| Formula | Symmetry | Case | Functional | Result |
|---|---|---|---|---|
| chalcopyrite CuGaTe<sub>2</sub> | I-42d | Ni<sub>Cu</sub> | r2SCAN+rVV10 with HSE06 band edges | PL FWHM (300 K, hole capture, initial charge -1) 0.17 eV |
| Ba2TiSnO6 | Fm-3m | self-trapped hole | DFT (r2SCAN) | energy gain of the trapped state over the delocalized state 0.24 eV; energy level above the valence band maximum 0.93 eV; lattice deformation energy 0.69 eV; hopping energy barrier E<sub>hop</sub> 0.05 eV |
| ordered BaZr<sub>0.5</sub>Ti<sub>0.5</sub>O<sub>3</sub> | Fm-3m | Va<sub>Zr</sub>, in the growth that favours it most | r2SCAN with HSE06 band edges | formation energy for E<sub>F</sub> in the middle of the band gap 1.20 eV |
| monoclinic ZrO<sub>2</sub> | - | Ag<sub>Zr</sub> | hybrid DFT (HSE06) | trap level E<sub>t</sub> − E<sub>v</sub> (3-/2-) 2.83 eV; trap depth E<sub>c</sub> − E<sub>t</sub> (3-/2-) 2.43 eV |